Computed values

| Crystal | System | Functional | Remark | W-C bond length in the transition state (breaking bond) [Å] | Imaginary frequency of the transition state (magnitude, rigid slab) [cm⁻¹] | net adsorbate charge at the transition state from Bader analysis [e] | ZPE(TS) − ZPE(reactant state) [eV] |
|---|---|---|---|---|---|---|---|
| reaction W(CH3)6* → W(CH3)5* + CH3* on Si-terminated tetragonal WSi2(112) precovered with 4.8 CH3 per nm² | supercell area of 1.24 nm² | rev-vdW-DF2 | the layer rearranges into a higher form than its reference, and a lower one may exist | 2.37 | 412 | -0.08 | -0.04 |